Calculated properties

formula & symmetry & case & theory & remark & result \\
\hline
Sr₂H₃B₅O₁₁ & C2 & neutral V_{O} defect (site 6 of 6), calculated in a cell of 42 atoms & revTPSS & - & calculated largest Eg near the Fermi energy 4.520 eV; calculated energy gap between occupied and unoccupied states 4.520 eV \\
WAlO₄ & C2/m & Au_{W} defect, site fraction 1/6 & BEEF-vdW & - & total spin moment ms of the cell 1 μ_B; max. atomic spin moment ms 0.501 μ_B \\
cementite-type Cr₃C(0 0 1) surface & - & thickness t = 8.9 Å & HSE06 & - & work function φ 4.56 eV \\
Ba₂SiSSe₃ & P2₁/m & - & r2SCAN & - & lattice constant a 6.911 Å; cell parameter along the b axis 7.075 Å; unit cell dimension c 9.151 Å \\
Mg₄Co & I4/m & Cd_{Mg} defect, site fraction 1/20 & HSE06 & - & mean density of states in a window of roughly ±0.4 eV centred on EF 0.252 states/eV per atom \\
GaAl₃N₃As(11-20) surface & P3m1 & thickness t = 8.2 Å & HSE06 & - & calculated minimum direct band gap 1.017 eV \\
MoAl₂(0 0 1) surface & Cmcm & thickness t = 11.0 Å & PET-MAD-S 1.6 (machine-learned potential) & - & specific surface energy 2.35 J m⁻² \\
Y₃ZrAs₄ & Cmmm & Bi_{As} defect (next to 4 Y and 2 Zr), site fraction 1/16 & r2SCAN+SOC & - & mean density of states in a window of roughly ±0.4 eV centred on EF 0.259 states/eV per atom \\
NbPtSi(0 1 0) surface & Pnma & thickness t = 3.8 Å & r2SCAN & - & specific surface energy 2.31 J m⁻² \\
ordered MgSe₀.₅Te₀.₅(11-20) surface & R3m & thickness t = 6.6 Å & revTPSS & - & EA 3.19 eV \\
AlIn₂Si₃C₃N₃ & P31m & - & PBEsol & - & polycrystalline P-wave velocity 8.260 km s⁻¹; transverse acoustic velocity vT in polycrystalline form 4.796 km s⁻¹; θD^el 696.1 K \\
ScCuSnSe₂Te & Cmcm & In_{Sn} defect, site fraction 1/6 & HSE06 & - & mean density of states in a window of roughly ±0.4 eV centred on EF 0.136 states/eV per atom \\
ordered Sn₀.₀₆₂₅Ge₀.₇₅Si₀.₁₈₇₅ & P3m1 & As_{Si} defect (site 2 of 3), site fraction 1/9 & LDA & doubtful: it includes the strain energy of another functional's geometry & substitution energy E_sub 0.45 eV \\
Y2CF2 & P-3m1 & (11-20) surface, 10.9 Å film & r2SCAN & - & specific surface energy 1.59 J m⁻² \\
Mn₂SnS₆ & C2/m & neutral V_{S} defect (next to 1 Mn and 2 Sn), calculated in a cell of 27 atoms & HISS & - & calculated energy gap between occupied and unoccupied states 0.143 eV; total spin moment ms of the cell 18 μ_B; max. atomic spin moment ms 3.940 μ_B \\
MgPt₉Al₂ & P4/mmm & Ga_{Al} defect, site fraction 1/8 & HSE06 & - & mean density of states in a window of roughly ±0.4 eV centred on EF 0.514 states/eV per atom \\